{"compound": "InHg₂AgSe₄", "space_group": "I4̄2m", "method": "HSE06", "formation enthalpy [eV/atom]": -0.43}
{"compound": "ZnIr₂Si", "space_group": "P4/mmm", "method": "HSE06", "formation enthalpy [eV/atom]": -0.61}
{"compound": "InHf₅N₄", "space_group": "Pm", "method": "rVV10", "formation enthalpy [eV/atom]": -1.23}
{"compound": "BeHg₂CdS₄", "space_group": "Cm", "method": "r2SCAN", "formation enthalpy [eV/atom]": -0.57}